Calculated properties

Ir3UB2 in P6/mmm, Rh substitutional on Ir, 1 in 18 | r2SCAN meta-GGA | density of states within about 0.4 eV of the Fermi energy 0.613 states/eV per atom | electron spin polarization in an energy window around E_F 53.73 % | M_tot per cell 12.88 μB | largest local magnetic moment (spin contribution) 2.312 μB
(100)-oriented AgLaSb2 surface in P4/nmm, 8.8 Å film | r2SCAN meta-GGA | E_surf 0.89 J m-2
(11-20)-oriented RuTaGe surface in P-6m2, 6.4 Å film | GAM | work function Φ 4.38 eV
Pd9Nb2Sb in P4/mmm, Mn substitutional on Nb, 1 in 4 | mBEEF | density of states within about 0.4 eV of the Fermi energy 0.450 states/eV per atom | electron spin polarization in an energy window around E_F 0.35 % | M_tot per cell 4.875 μB | largest local magnetic moment (spin contribution) 4.320 μB